[DFT-r2SCAN] Cs2AuBi (Cmcm): atomic volume = 46.3 Å³ per atom
[DFT-r2SCAN] Cu2Au5Al (Pbam): modulus of rigidity (G) = 29 GPa, Young's modulus E = 82 GPa